Within r2SCAN+rVV10, a surface Ni atom (bonded to 6 Al and 4 Ni, and to As of the adsorbate; level with the adsorbate-free surface's top heavy atom) beside intact adsorbed AsH3 on bare NiAl(110) (coverage 1.08 per nm²) (remark: at best metastable, as a reacted form is lower) is found to have a Ni-Al bond length (min) of 2.51 Å, a longest Ni–Al bond length of 2.52 Å, a Ni-Ni bond distance of 2.91 Å and a Ni–As bond length to the adsorbate of 2.30 Å. InMe3 adsorbed on Si(100)-(2×1), with one Cl on each dimer atom (coverage 0.85 per nm², intact) was studied in RPBE-D3//r2SCAN+rVV10 (remark: not checked against measurements; at best metastable, as a reacted form is lower in r2SCAN+rVV10), where its ΔE$_{ads}$ (negative means binding) equals -0.34 eV. Pca2₁ HfO$_2$ with 6.25% Lu on cation sites, compensated by vacancies on 1.56% of O sites (mechanically free, single SQS configuration Hf$_{30}$Lu$_2$O$_{63}$, uniform polarization flip, spacer layers turn polar and polar layers turn into spacers) was studied in HSE06 on r2SCAN+rVV10 geometries (remark: another path to the same state is lower), where its theoretical electronic band gap (at the transition state) equals 5.19 eV. An In atom (neighbours O at 2.09, 2.12, 2.14, 2.21 and 2.42 Å; nearest metal In at 3.07 Å; 4.55 Å from the defect) at an O vacancy (charge +1; the missing O was bonded to 4 In; nearest metals In at 2.2 Å, In at 2.3 Å, In at 2.4 Å, In at 2.5 Å and In at 3.2 Å) in amorphous In-Ga-Zn oxide (In:Ga:Zn = 4:2:3) was studied in LAK on r2SCAN geometries (remark: not checked against measurements; a learned potential made the glass; it may ionize in a larger cell; the isotropic part lacks core polarization; this form is never the stable one in HSE06), where its a$_{iso}$(¹¹⁵In) equals 306 MHz, its ¹¹⁵In hyperfine interaction along the principal axis of weakest coupling equals 303 MHz, its intermediate-magnitude principal value of the ¹¹⁵In hyperfine tensor equals 303 MHz and its principal hyperfine parameter A$_{ii}$ of ¹¹⁵In (largest in magnitude) equals 311 MHz. An O atom (bonded to 2 In and 1 Ga; 3.09 Å from the defect) at an O vacancy holding one H (charge +1; as H on metal; the missing O was bonded to 3 Ga; nearest metals Ga at 1.6 Å, Ga at 2.1 Å, Ga at 2.7 Å, Ga at 2.8 Å and In at 3.3 Å) in amorphous InGaZnO$_4$ generated with a cooling rate of 3 K/ps was studied in r²SCAN (remark: such values missed their lab check; a learned potential made the glass; includes a lasting rearrangement of the glass), where its nuclear quadrupole coupling constant C_Q of ¹⁷O equals -5.70 MHz and its quadrupolar asymmetry parameter η$_Q$ equals 0.47. F-43m InP with [Mg_In] = 1.2×10²¹ cm⁻³ (6.25% of In sites) (ordered doping with neutral centers, lattice parameters constrained to undoped r2SCAN+rVV10 values, excluding spin-orbit coupling) was studied in TASK on r2SCAN geometries (remark: not checked against measurements), where its p/N$_A$ equals 1. Within r2SCAN+rVV10//rev-vdW-DF2, the surface reaction Ta(NH)F$_4$* → TaF$_4$* + NH* on the N termination of ε-phase TaN(10-11) (remark: this method puts whole depositions too far uphill) is found to have an energy of reaction with all species adsorbed separately of -0.41 eV. Within r2SCAN with HSE06 band edges, a Mg substitutional on Zn in wurtzite ZnO is found to have an only stable charge state of 0.00 e. the •C≡Si3 defect near the interface of SiO$_2$ on polar-face 4H-SiC in model 4 (0.8 Å into the 4H-SiC from interface 2, the C face, (000-1), of 4H-SiC against SiO2, total charge 0, reaction: C• + H2 → C-H + H) was studied in r²SCAN (remark: one path at one site in one model; the products have a lower arrangement; only H's modes are counted; the same calculation in HSE06 missed its lab check), where its ZPE correction to the forward barrier (H) equals -0.131 eV, its ZPE(TS) − ZPE(initial state), D isotope equals -0.093 eV, its ZPE correction to the reverse activation energy (H) equals -0.088 eV, its ZPE(transition state) − ZPE(final state) for deuterium equals -0.062 eV, its ZPE(final state) − ZPE(initial state), H isotope equals -0.043 eV and its change in reaction energy due to zero-point energy, deuterated equals -0.031 eV. Within r²SCAN, the Mo solute–vacancy exchange jump into a neighboring Ru site of hexagonal Ru (space group No. 194) (2.64 Å hop along (0.33, 0.67, 0.5) in fractional coordinates) (remark: not checked against measurements) is found to have an energy barrier E$_b$ of 1.63 eV. Within rev-vdW-DF2//r2SCAN+rVV10, B(NMe2)3 adsorbed on hydroxylated α-Al2O3(0001), with 15.3 bridging OH per nm² (associative (non-dissociative) adsorption at 0.73 nm⁻²) (remark: not checked against measurements) is found to have a ΔE$_{ads}$ (negative means binding) of -0.64 eV. Within r2SCAN ΔSCF on r2SCAN+rVV10 geometries, a Zr atom (in C8H26N4Zr; bonded to 4 N, and to 3 O of the surface) of reacted Zr(NMe2)4 (turned into C8H26N4Zr (with H2 from the slab, on O)) on OH-covered 4H-SiC (0001) face (one OH per topmost silicon atom) (adsorbed at a surface density of 1.02 × 10¹⁴ per cm²) (remark: not checked against measurements; an idealized termination; other products may be lower; less sure for a transition metal in a compound) is found to have a core-level Zr 3d5/2 binding-energy shift (relative to Zr bonded to 4 N in gaseous Zr(NMe2)4) of 0.92 eV, an initial-state part of the Zr 3d5/2 shift (relative to Zr bonded to 4 N in gaseous Zr(NMe2)4) of 1.91 eV and a final-state (screening) part of the Zr 3d5/2 shift (relative to Zr bonded to 4 N in gaseous Zr(NMe2)4) of -0.99 eV.